Computed values

When BaCdOTe [P63mc] is calculated with DFT-HSE06 (remark: doubtful: it includes the strain energy of another functional's geometry), the formation energy from the elements is -1.7 eV atom⁻¹.
When Nb4CN [Cmmm] is calculated with DFT-PBEsol, the formation energy from the elements is -0.7 eV atom⁻¹.
When SnGeSi [P3m1] is calculated with DFT-PBEsol, the formation energy from the elements is 0.1 eV atom⁻¹.
We ran DFT (LDA) on Ta2VSi2Ge [Cmmm] (remark: doubtful: it includes the strain energy of another functional's geometry) and found that its formation energy from the elements is -0.2 eV atom⁻¹.
We ran r²SCAN+SOC on MgCd2BeSSe3 [Pm] and found that its formation energy from the elements is -0.9 eV atom⁻¹.
We ran DFT-PBEsol on ordered Ba2.5Sr0.5OSe2 [C2/m] and found that its formation energy from the elements is -2.2 eV atom⁻¹.
When Lu4N2S2Se [C2/m] is calculated with r²SCAN+SOC (remark: doubtful: it includes the strain energy of another functional's geometry), the formation energy from the elements is -2.1 eV atom⁻¹.
We ran DFT-r2SCAN on TiTa2C2 [Immm] and found that its formation energy from the elements is -0.8 eV atom⁻¹.
When Cu3VS3Se [R3m] is calculated with DFT-PBEsol, the formation energy from the elements is -0.6 eV atom⁻¹.
When ordered Ga0.25Al0.75P0.75Sb0.25 [Cm] is calculated with MS-B86bl, the formation energy from the elements is -0.4 eV atom⁻¹.
When HfZrCO [R3m] is calculated with RPA@r²SCAN (remark: doubtful: it includes the strain energy of another functional's geometry), the formation energy from the elements is -1.9 eV atom⁻¹.
When ordered NaMgSb0.5P0.5 [P4/nmm] (2 + 2 superlattice) is calculated with LAK, the formation energy from the elements is -0.6 eV atom⁻¹.